DFT results

Task: estimate the DFT (PBEsol) result for ordered In0.875Al0.125As in Pmm2 (+4.5% biaxial strain in the (001) plane).
Answer: strain energy per atom 22.96 meV/atom and mean in-plane normal stress in the tension-positive convention 2.909 GPa

Task: estimate the r2SCAN+D3(BJ) result for ordered ZrSe0.5Te1.5 in Pm.
Answer: density of states N(E) averaged over approximately E_F ± 0.4 eV 0.185 states/eV per atom

Task: estimate the DFT (PBE) result for RhPtCuAl in F-43m (at 9 GPa).
Answer: theoretical bandgap energy 0.0 eV

Q: What does DFT-LDA give for TlGaSe2 in I4/mcm?
A: The Hill-averaged shear modulus G_H is 18.80 GPa, the Young's modulus (Voigt–Reuss–Hill average) is 48.58 GPa, the elastic stiffness coefficient c11 is 57.92 GPa, the elastic stiffness coefficient c12 is 24.55 GPa, the elastic stiffness coefficient c13 is 23.60 GPa and the elastic stiffness coefficient c33 is 101.0 GPa.